Computed values

| formula | symmetry | theory | result |
|---|---|---|---|
| tetragonal Pd₂NbZr₃ | P4/mmm, No. 123 | r2SCAN | net magnetic moment μ 0.07 Bohr magnetons per atom |
| tetragonal PtRh₄Y₅ | P4/mmm, No. 123 | r2SCAN | N(E_F) 0.48 per eV per atom |